Relaxed structures from a DFT study of these cases:
- the reaction Zn(OH)* + Cl* + H2O(g) → Zn(OH)2* + HCl(g) at a top Zn atom (originally bonded to 4 Cl) on δ-ZnCl2(100)
- the reaction Zn(OH)2* → Zn vacancy + Zn(OH)2(g) at a top Zn atom (originally bonded to 4 Cl) on δ-ZnCl2(100)
- the reaction Zn* + 2 Cl* → Zn vacancy + ZnCl2(g) at a top Zn atom (originally bonded to 4 Cl) on δ-ZnCl2(100)
- the reaction Zn* + 2 Cl* + 2 H2O(g) → Zn vacancy + Zn(OH)2(g) + 2 HCl(g) at a top Zn atom (originally bonded to 4 Cl) on δ-ZnCl2(100)
- the vacancy left by removing a top Zn atom (originally bonded to 4 Cl) and 2 Cl on δ-ZnCl2(100)
- the etch reaction ZnCl2(s) + 2 H2O(g) → Zn(OH)2(g) + 2 HCl(g) of bulk ZnCl2 (Pna21)
- a top Zn atom (originally bonded to 4 Cl) carrying 1 OH (the surface has 1 Cl fewer) on δ-ZnCl2(100)
- a top Zn atom (originally bonded to 4 Cl) carrying 2 OH (the surface has 2 Cl fewer) on δ-ZnCl2(100)

They can include metastable forms and reference structures, such as a clean host or a free molecule. Learned potentials proposed many of the starting structures, and made any amorphous part.

A slab (Cl46H2O2Zn24), relaxed in r2SCAN+rVV10 with the first 25 atoms held:
74
Lattice="14.2558 0 0 6.3256 12.7756 0 0 0 30" pbc="T T F"
Cl 6.195 4.799 6
Cl 2.006 2.344 6.452
Cl 12.91 4.214 7.251
Cl 17.442 6.959 7.283
Cl 15.6 10.086 7.442
Zn 5.166 5.854 7.519
Cl 10.482 6.869 7.508
Cl 8.412 10.094 7.647
Cl 7.174 0.684 7.755
Zn 14.795 3.113 7.762
Cl 14.066 0.387 8.644
Zn 17.054 8.763 8.643
Zn 15.07 12.024 8.582
Zn 12.102 5.801 8.713
Zn 9.831 8.683 8.748
Cl 10.554 0.621 8.873
Cl 4.771 3.65 9.021
Cl 8.427 3.988 9.052
Cl 6.236 7.026 9.148
Cl 18.858 10.069 9.106
Zn 7.963 11.846 9.054
Zn 6.776 2.445 9.185
Cl 13.71 7.322 9.242
Cl 11.514 10.148 9.256
Cl 3.399 0.429 9.473
Zn 18.573 12.203 9.766
Cl 15.34 3.51 9.919
Zn 3.109 2.553 10.244
Zn 7.898 5.887 10.203
Zn 13.265 9.252 10.37
Cl 11.482 4.58 10.539
Cl 16.604 7.732 10.649
Cl 14.702 11.067 10.59
Cl 9.349 7.574 10.696
Cl 7.547 10.634 10.917
Cl 6.272 1.261 11.087
H 10.978 12.024 11.84
Cl 18.731 12.602 11.999
Cl 7.101 5.066 12.169
Cl 5.525 8.424 12.282
Cl 9.362 2.014 12.385
Cl 3.623 3.103 12.392
Cl 14.55 5.676 12.371
Zn 12.385 5.055 12.573
Cl 13.343 9.089 12.632
O 10.63 11.544 12.599
Zn 17.555 8.201 12.651
Zn 8.741 11.354 12.706
Cl 1.232 0.465 13.243
Zn 7.284 1.485 13.159
Cl 16.516 10.03 13.52
H 14.022 11.862 13.54
Cl 11.048 6.562 13.632
Cl 12.637 3.125 13.751
Zn 18.152 11.543 13.949
O 13.396 12.507 13.89
Zn 2.747 1.901 14.134
Cl 8.67 9.541 14.122
Cl 3.257 6.535 14.201
Zn 11.67 11.725 14.215
Zn 10.564 2.369 14.266
Zn 6.572 8.707 14.261
Zn 7.612 4.831 14.388
Zn 15.476 5.541 14.438
Zn 12.536 8.043 14.499
Cl 6.374 2.92 14.667
Cl 5.415 10.448 15.25
Cl 10.88 0.37 15.31
Cl 4.075 0.548 15.392
Cl 15.913 3.514 15.387
Cl 9.532 4.076 15.4
Cl 6.859 6.73 15.423
Cl 11.833 9.886 15.615
Cl 14.083 6.871 15.707

A slab (Cl46H2O2Zn24), relaxed in r2SCAN+rVV10 with the first 25 atoms held:
74
Lattice="14.2558 0 0 6.3256 12.7756 0 0 0 30" pbc="T T F"
Cl 6.195 4.799 6
Cl 2.006 2.344 6.452
Cl 12.91 4.214 7.251
Cl 17.442 6.959 7.283
Cl 15.6 10.086 7.442
Zn 5.166 5.854 7.519
Cl 10.482 6.869 7.508
Cl 8.412 10.094 7.647
Cl 7.174 0.684 7.755
Zn 14.795 3.113 7.762
Cl 14.066 0.387 8.644
Zn 17.054 8.763 8.643
Zn 15.07 12.024 8.582
Zn 12.102 5.801 8.713
Zn 9.831 8.683 8.748
Cl 10.554 0.621 8.873
Cl 4.771 3.65 9.021
Cl 8.427 3.988 9.052
Cl 6.236 7.026 9.148
Cl 18.858 10.069 9.106
Zn 7.963 11.846 9.054
Zn 6.776 2.445 9.185
Cl 13.71 7.322 9.242
Cl 11.514 10.148 9.256
Cl 3.399 0.429 9.473
Zn 18.573 12.204 9.769
Cl 15.337 3.502 9.919
Zn 3.103 2.555 10.246
Zn 7.899 5.89 10.201
Zn 13.266 9.264 10.371
Cl 11.493 4.589 10.548
Cl 16.639 7.695 10.641
Cl 14.688 11.081 10.585
Cl 9.342 7.582 10.696
Cl 7.537 10.631 10.915
Cl 6.288 1.257 11.113
H 11.016 12.058 11.808
Cl 18.728 12.66 11.989
Cl 7.095 5.093 12.181
Cl 5.544 8.41 12.294
Cl 9.362 2.179 12.388
Cl 3.648 3.125 12.382
Cl 14.575 5.611 12.371
O 10.66 11.505 12.513
Zn 12.387 5.092 12.585
Zn 17.561 8.209 12.646
Cl 13.496 8.938 12.593
Zn 8.764 11.414 12.649
Cl 1.254 0.526 13.149
Zn 7.289 1.61 13.145
Cl 16.546 10.052 13.475
Cl 11.009 6.575 13.621
Cl 12.626 3.183 13.811
Zn 18.132 11.589 13.927
Zn 2.763 1.922 14.123
Cl 8.66 9.637 14.139
Cl 13.742 12.333 14.109
Cl 17.487 6.581 14.24
Zn 11.628 11.505 14.18
Zn 10.554 2.426 14.297
Zn 6.558 8.766 14.27
Zn 7.603 4.883 14.403
Zn 12.448 8.151 14.446
Zn 15.439 5.592 14.464
Cl 6.322 2.985 14.672
O 11.711 9.799 15.114
Cl 5.421 10.516 15.242
Cl 4.046 0.44 15.312
Cl 10.884 0.414 15.308
Cl 15.951 3.545 15.385
Cl 6.895 6.801 15.441
Cl 9.488 4.1 15.457
H 10.913 9.662 15.636
Cl 13.995 6.939 15.671

A slab (Cl46H2O2Zn24), relaxed in r2SCAN+rVV10 with the first 25 atoms held:
74
Lattice="14.2558 0 0 6.3256 12.7756 0 0 0 30" pbc="T T F"
Cl 6.195 4.799 6
Cl 2.006 2.344 6.452
Cl 12.91 4.214 7.251
Cl 17.442 6.959 7.283
Cl 15.6 10.086 7.442
Zn 5.166 5.854 7.519
Cl 10.482 6.869 7.508
Cl 8.412 10.094 7.647
Cl 7.174 0.684 7.755
Zn 14.795 3.113 7.762
Cl 14.066 0.387 8.644
Zn 17.054 8.763 8.643
Zn 15.07 12.024 8.582
Zn 12.102 5.801 8.713
Zn 9.831 8.683 8.748
Cl 10.554 0.621 8.873
Cl 4.771 3.65 9.021
Cl 8.427 3.988 9.052
Cl 6.236 7.026 9.148
Cl 18.858 10.069 9.106
Zn 7.963 11.846 9.054
Zn 6.776 2.445 9.185
Cl 13.71 7.322 9.242
Cl 11.514 10.148 9.256
Cl 3.399 0.429 9.473
Zn 18.577 12.21 9.773
Cl 15.345 3.523 9.907
Zn 3.104 2.539 10.222
Zn 7.901 5.887 10.198
Zn 13.252 9.259 10.385
Cl 11.503 4.585 10.559
Cl 16.595 7.721 10.645
Cl 14.674 11.084 10.596
Cl 9.337 7.588 10.699
Cl 7.45 10.659 10.932
Cl 6.295 1.301 11.094
Cl 18.798 12.644 12.006
Cl 7.124 5.085 12.196
Cl 5.486 8.39 12.304
Cl 9.381 2.035 12.411
Cl 3.559 3.045 12.39
Cl 14.603 5.584 12.401
Cl 10.757 11.458 12.368
Zn 12.41 5.073 12.592
Cl 13.51 8.949 12.628
Zn 17.503 8.211 12.656
Zn 8.57 11.204 12.817
Zn 7.292 1.491 13.141
Cl 16.53 10.096 13.488
Cl 1.262 0.297 13.635
Cl 11.068 6.588 13.634
Cl 12.635 3.165 13.825
H 14.052 11.916 13.778
Zn 18.183 11.58 13.939
O 13.434 12.598 14.065
Zn 2.925 1.761 14.177
Cl 8.598 9.365 14.161
Zn 10.566 2.392 14.297
Cl 17.474 6.594 14.258
Zn 6.466 8.614 14.32
Zn 7.588 4.839 14.414
Zn 11.664 11.905 14.412
Zn 15.501 5.457 14.48
Zn 12.569 8.068 14.502
Cl 6.329 2.923 14.665
O 4.232 0.62 15.04
Cl 10.907 0.386 15.328
Cl 5.386 10.424 15.273
Cl 1.829 3.451 15.414
Cl 9.496 4.084 15.429
Cl 6.734 6.659 15.505
Cl 11.863 9.923 15.631
H 4.721 1.122 15.701
Cl 14.057 6.797 15.717
